Simulation summary

EAM (force field) run on Ta (Im3̄m, cubic), (001) surface, 4.9 Å thick film finished: surface formation energy = 2.29 J m-2; vs measured: Ta (bcc, Im-3m): mean surface energy = 2.9 J/m² (best value, extrapolated to 0 K)
r2SCAN run on ζ-Nb₂O₅ finished: E_f = -2.95 eV per atom; vs measured: Nb2O5 (phase not stated): formation enthalpy = -1940 kJ/mol (298 K)
HSE06 run on CaZnSbH (R-3m) finished: cell length a = 4.380 Å, unit-cell edge length c = 30.63 Å, ρ_calc = 4.467 g/cm3, average nearest-neighbor distance ⟨dNN⟩ = 2.253 Å, minimum distance between any two atoms = 1.722 Å
HSE06 run on Pt₃Ag (R3̄m, rhombohedral), (112̄0) surface, 5.5 Å thick film finished: E_vac − EF = 5.23 eV